LaYTe2F2 (space group P2/m) | LDA (remark: doubtful: it includes the strain energy of another functional's geometry) | mixing enthalpy with respect to R$\bar{3}$m LaTeF and R$\bar{3}$m YTeF: 14.75 meV per atom